crystal & case & theory & remark & Si···Si separation in the product (cleaved bond) [Å] & product-state Si–Si bond order from Mayer analysis (bond broken in the reaction) & Rh-Si distance (shorter new bond in the product) [Å] & Rh-Si Mayer bond order (shorter new bond in the product) & Rh-Si distance (longer new bond in the product) [Å] & Rh-Si Mayer bond order (longer new bond in the product) \\
\hline
the gas-phase oxidative addition Rh(acac) + Si2H6 → Rh(SiH3)2(acac) & acac: acetylacetonate & ωB97X-D3(BJ) & a species has a lower, rearranged form; the bond is only partly broken in the product & 2.75 & 0.35 & 2.12 & 1.19 & 2.32 & 0.84 \\